Relaxed structures from a DFT study of these cases:
- Pd in place of one Mo atom 0.1 Å below the Mo/Si-terminated tetragonal MoSi2(110) surface
- Pd in place of one Mo atom 2.3 Å below the Mo/Si-terminated tetragonal MoSi2(110) surface
- Pd in place of one Mo atom 4.6 Å below the Mo/Si-terminated tetragonal MoSi2(110) surface

They can include metastable forms, forms that only their symmetry keeps from distorting, and reference structures, such as a clean host or a free molecule. Many lattices were held, and may come from another functional. Learned potentials proposed many of the starting structures, and made any amorphous part.

A slab (17 Mo, 1 Pd and 36 Si atoms), relaxed in rev-vdW-DF2 with the first 18 atoms held:
54
Lattice="7.8727 0 0 -3.9298 6.8142 0 0 0 24.9" pbc="T T F"
Si -0.647 1.121 5.5
Mo 1.969 1.136 5.5
Si 4.585 1.15 5.5
Mo -1.965 3.407 5.5
Si 0.651 3.421 5.5
Si 3.292 3.393 5.5
Si -3.283 5.693 5.5
Si -0.642 5.664 5.5
Mo 1.974 5.678 5.5
Mo 0 0 7.773
Si 2.616 0.014 7.773
Si -1.318 2.286 7.773
Si 1.322 2.257 7.773
Mo 3.938 2.271 7.773
Si -2.612 4.529 7.773
Mo 0.004 4.543 7.773
Si 2.62 4.557 7.773
Si 1.327 6.8 7.773
Si -0.646 1.124 10.049
Mo 1.966 1.134 10.04
Si 4.586 1.149 10.041
Mo -1.962 3.409 10.04
Si 0.65 3.419 10.049
Si 3.291 3.394 10.041
Si -3.281 5.692 10.049
Si -0.645 5.664 10.049
Mo 1.974 5.678 10.039
Si 2.619 0.007 12.322
Si -1.314 2.279 12.322
Si 1.318 2.263 12.322
Mo 3.938 2.271 12.3
Si -2.615 4.535 12.322
Mo 0.005 4.543 12.32
Si 2.617 4.563 12.311
Si 1.331 6.793 12.311
Mo 3.942 6.813 12.32
Si 4.6 1.124 14.521
Si 3.277 3.418 14.521
Si -0.639 1.124 14.631
Mo 1.981 1.142 14.56
Si 0.643 3.419 14.631
Mo 5.896 3.4 14.56
Si -3.277 5.698 14.631
Si -0.649 5.659 14.632
Mo 1.974 5.678 14.623
Pd 3.938 2.271 16.598
Mo 0.037 0.022 16.777
Mo -0.033 4.521 16.777
Si 2.604 0.018 16.902
Si 1.319 2.245 16.902
Si -1.315 2.298 16.902
Si -2.6 4.525 16.902
Si 2.6 4.592 16.968
Si 1.346 6.766 16.968

A slab (17 Mo, 1 Pd and 36 Si atoms), relaxed in rev-vdW-DF2 with the first 18 atoms held:
54
Lattice="7.8727 0 0 -3.9298 6.8142 0 0 0 24.9" pbc="T T F"
Si -0.647 1.121 5.5
Mo 1.969 1.136 5.5
Si 4.585 1.15 5.5
Mo -1.965 3.407 5.5
Si 0.651 3.421 5.5
Si 3.292 3.393 5.5
Si -3.283 5.693 5.5
Si -0.642 5.664 5.5
Mo 1.974 5.678 5.5
Mo 0 0 7.773
Si 2.616 0.014 7.773
Si -1.318 2.286 7.773
Si 1.322 2.257 7.773
Mo 3.938 2.271 7.773
Si -2.612 4.529 7.773
Mo 0.004 4.543 7.773
Si 2.62 4.557 7.773
Si 1.327 6.8 7.773
Si -0.644 1.117 10.046
Mo 1.973 1.138 10.043
Si 4.587 1.145 10.043
Mo -1.965 3.407 10.038
Si 0.654 3.418 10.043
Si 3.289 3.396 10.043
Si -3.286 5.698 10.046
Si -0.644 5.668 10.043
Mo 1.97 5.676 10.043
Mo 0 0 12.33
Si 5.252 0.001 12.324
Si -1.313 2.277 12.282
Si 1.311 2.268 12.324
Mo 3.935 2.269 12.3
Si -2.617 4.537 12.282
Mo 0.007 4.545 12.301
Si 2.632 4.546 12.325
Si -1.31 6.813 12.324
Pd -1.965 3.409 14.548
Si -0.635 1.102 14.648
Mo 1.949 1.124 14.55
Si 4.551 1.125 14.625
Si 0.69 3.439 14.625
Si 3.252 3.376 14.625
Si -3.294 5.713 14.648
Si -0.607 5.69 14.625
Mo 1.994 5.69 14.55
Mo 3.97 2.29 16.732
Mo -0.027 4.525 16.733
Mo 0 0 16.771
Si 2.609 0.053 16.94
Si 1.352 2.231 16.94
Si 2.591 4.582 16.94
Si 1.334 6.761 16.94
Si -1.317 2.283 17.071
Si -2.613 4.531 17.069

A slab (17 Mo, 1 Pd and 36 Si atoms), relaxed in rev-vdW-DF2 with the first 18 atoms held:
54
Lattice="7.8727 0 0 -3.9298 6.8142 0 0 0 24.9" pbc="T T F"
Si -0.647 1.121 5.5
Mo 1.969 1.136 5.5
Si 4.585 1.15 5.5
Mo -1.965 3.407 5.5
Si 0.651 3.421 5.5
Si 3.292 3.393 5.5
Si -3.283 5.693 5.5
Si -0.642 5.664 5.5
Mo 1.974 5.678 5.5
Mo 0 0 7.773
Si 2.616 0.014 7.773
Si -1.318 2.286 7.773
Si 1.322 2.257 7.773
Mo 3.938 2.271 7.773
Si -2.612 4.529 7.773
Mo 0.004 4.543 7.773
Si 2.62 4.557 7.773
Si 1.327 6.8 7.773
Mo 1.962 1.132 10.032
Si 4.587 1.147 10.017
Mo -1.957 3.411 10.031
Si 3.29 3.396 10.017
Si 4.595 5.679 10.05
Si 7.216 1.133 10.05
Si 0.661 3.41 10.05
Si -0.647 5.678 10.051
Mo 1.974 5.678 10.058
Si 1.292 2.243 12.338
Si -1.29 2.299 12.338
Si -2.585 4.547 12.338
Mo 0.024 4.554 12.306
Si 2.603 4.586 12.338
Si -1.34 6.81 12.339
Si 1.343 6.771 12.338
Mo 3.923 6.803 12.306
Pd 3.937 2.271 12.359
Si -0.648 1.127 14.642
Mo 1.961 1.131 14.577
Mo -1.958 3.411 14.576
Si 0.652 3.415 14.643
Si -3.279 5.689 14.642
Si -0.647 5.668 14.642
Mo 1.973 5.678 14.567
Si 4.595 1.132 14.702
Si 3.28 3.411 14.703
Mo 0.008 0.005 16.774
Mo 3.938 2.271 16.783
Mo -0.005 4.538 16.774
Si 2.604 0.031 16.916
Si 1.331 2.239 16.916
Si -1.328 2.304 16.916
Si -2.601 4.511 16.916
Si 2.604 4.585 16.928
Si 1.342 6.772 16.928
